At the r2SCAN ΔSCF on r2SCAN+rVV10 geometries level, a surface Hf atom (bonded to 6 O, and to 2 O of the adsorbate; 3.1 Å below the adsorbate-free surface's top heavy atom) beside reacted tBuCOOH (split into C5H9O2 (on Hf) and H (on O)) on a-HfO<sub>2</sub> (6.7 OH/nm²) (coverage = 0.84/nm2) (remark: its lab check passed, but had no case like this; one small patch, and a learned potential made the glass; other products may be lower; less sure for a transition metal in a compound) shows a Hf 4f7/2 relative binding energy (substrate line set to zero) of 0.41 eV, an initial-state term of ΔE<sub>B</sub>(Hf 4f7/2) relative to the substrate line of 0.36 eV and a final-state (screening) contribution to the Hf 4f7/2 binding energy shift from the substrate line of 0.05 eV.